Simulation summary

amorphous Zr0.58Hf0.23Sr0.19O1.81 | r2SCAN with HSE06's shift (remark: a learned potential made the glass) | theoretical optical band gap (Tauc) 5.193 eV | n (λ = 633 nm) 2.084
amorphous aluminum calcium oxynitride (Ca/(Al+Ca) = 0.43, N/(N+O) = 0.13) | r2SCAN with HSE06's shift (remark: a learned potential made the glass) | theoretical optical band gap (Tauc) 4.570 eV | n (λ = 633 nm) 1.770
amorphous silicon aluminum oxynitride (Al/(Si+Al) = 0.47, N/(N+O) = 0.28) | r2SCAN with HSE06's shift (remark: a learned potential made the glass) | theoretical optical band gap (Tauc) 5.476 eV | n (λ = 633 nm) 1.718
amorphous Ti0.9Ge0.1Ox | r2SCAN with HSE06's shift (remark: a learned potential made the glass) | theoretical optical band gap (Tauc) 3.969 eV | n (λ = 633 nm) 2.382